HfZr₂Ni₂Pd₂As₄ (Pm, no. 6) was studied in r2SCAN, where its electrons per atom (filled shells, Hf 5d) equals 3.1, its band centre from the Fermi level (filled shells, Hf 5d) equals -3.16 eV, its electrons per atom (filled shells, Zr 4d) equals 3.1, its band centre from the Fermi level (filled shells, Zr 4d) equals -3.00 eV, its electrons per atom (filled shells, Ni 3d) equals 8.9 and its band centre from the Fermi level (filled shells, Ni 3d) equals -2.18 eV.
Within r2SCAN, intermetallic ReTc (P6̄m2, no. 187) is found to have an interband ε2 (0.5 eV) of 136, an interband ε2 (0.75 eV) of 68, an interband ε2 (1 eV) of 39, an interband ε2 (1.25 eV) of 29, an interband ε2 (1.5 eV) of 28 and an interband ε2 (2 eV) of 29.
Within HSE06, the strontium holmium iridium oxide Sr₂HoIrO₆ (C2/m, no. 12) (remark: 4f levels left out) is found to have a computed band gap of 0.77 eV.
the silver protactinium chloride Ag₃PaCl₈ (C222, no. 21) was studied in r2SCAN+rVV10, where its nearest neighbours (Ag–Cl) equals 2.44 Å and its nearest neighbours (Pa–Cl) equals 2.49 Å.
Within r2SCAN+SOC, ZrMnCo₂Ir₂Al₂ (P4̄m2, no. 115) is found to have a magnetic anisotropy constant of 0.78 MJ/m³, a magnetic anisotropy energy of 0.18 meV per magnetic atom, a magnetic anisotropy field of 3.7 T, a magnetic hardness parameter of 1.89, a bound on the energy product of 55 kJ/m³ and a spin magnetisation of 0.53 T.
Within r2SCAN+rVV10, Sn-119 Moessbauer spectrometry of ordered SnSe₀.₂₅S₀.₇₅ (Pm, no. 6) is found to have a mean isomer shift against CaSnO3 or SnO2 of 3.28 mm/s.
Within r2SCAN+U, CoB4O7 (Cmcm) is found to have a bulk over shear modulus of 1.73, a longitudinal sound speed of 10.3 km/s, a transverse sound speed of 5.88 km/s, a mean sound speed of 6.54 km/s, a Debye temperature of 991 K and a minimum lattice thermal conductivity of 3.2 W/(m K).
Within r2SCAN+rVV10 shifted to the HSE06 gap, C₁₈H₁₆N₂S₄ (P2₁/c, no. 14) is found to have a refractive index at long wavelengths of 1.95, an electronic permittivity of 3.78, a refractive index at 589 nm of 2.02, a birefringence at long wavelengths of 0.145, a birefringence at 589 nm of 0.156 and a Abbe number of 16.
Within r2SCAN+rVV10, Cs₅P₂I (I4/mcm, no. 140) is found to have a mean electron mass of 1.10 electron masses.
Within r2SCAN, TiSe (Pnma) is found to have an elastic constant (C11) of 182 GPa, an elastic constant (C12) of 77.9 GPa, an elastic constant (C13) of 87.8 GPa, an elastic constant (C22) of 181 GPa, an elastic constant (C23) of 52.1 GPa and an elastic constant (C33) of 178 GPa.
RbHTeOF₄ (C2/c, no. 15) was studied in r2SCAN, where its computed least direct gap with spin-orbit coupling equals 5.79 eV.
Within r2SCAN, intermetallic SrNiRuGa₂ (I4̄m2, no. 119) is found to have a quadrupole coupling size (Ni) of 3.68 MHz, a highest NQR line (Ni) of 1.84 MHz, a field gradient Vzz (Ru) of 5.21 ×10²¹ V/m², a field gradient's asymmetry (Ru) of 0.00, a quadrupole coupling size (Ru) of 58.0 MHz and a highest NQR line (Ru) of 17.4 MHz.